Computed values

Compound; Space group; Case; Theory; Remark; Result
KNa₂SbBr₆; P4/m; -; PET-MAD-S 1.6 (machine-learned potential); -; lowest optical phonon at the zone centre (negative if imaginary) -88.21 cm⁻¹
TiTaW₂; P4/mmm; -; PBEsol; -; bulk modulus 234 GPa
Ba2TiVS6; P-3m1; -; LDA; -; "lattice constant a 6.575 Å; lattice constant c 5.507 Å; density 4.557 g/cm³; mean distance to the nearest neighbour 2.535 Å; shortest distance from Ti to its first shell of neighbours 2.387 Å; longest distance from Ti to its first shell of neighbours 2.387 Å"
AgBiNb2O6; Pmm2; -; PBE; doubtful: the gap is so narrow that the bands may be inverted; mean electron mass 0.42 m_e
Li4Fe3WO8; R-3m; -; r2SCAN; -; net moment 0.25 μB/atom
InGaAlSb₃; P3m1; (0001) biaxial strain, ε = -2.4%; PET-OMat-S+D3(BJ) (machine-learned potential); -; volume 29.9 Å³/atom
Ca₃BiPO₈; R3m; -; SevenNet-0 (machine-learned potential); -; energy of formation -2.22 eV/atom
ZrO₂; P4₂/nmc; +2% uniaxial deformation along [001]; PBEsol; -; mean transverse strain -0.206 %